DFT results

- CuZn (Pm-3m), in tension along [111], other stresses relaxed: DFT (r2SCAN) (remark: past the first instability in r2SCAN) Cu-Zn bond length (most elongated bond of this type) under a tensile strain of 5% 2.654 Å, Cu-Zn bond length (most elongated bond of this type) under a tensile strain of 7.5% 2.718 Å, Cu-Zn bond length (most elongated bond of this type) under a tensile strain of 10% 2.781 Å, Cu-Zn bond length (most elongated bond of this type) under a tensile strain of 12.5% 2.844 Å, Cu-Zn bond length (most elongated bond of this type) under a tensile strain of 15% 2.907 Å, Cu-Zn bond length (most elongated bond of this type) under a tensile strain of 17.5% 2.970 Å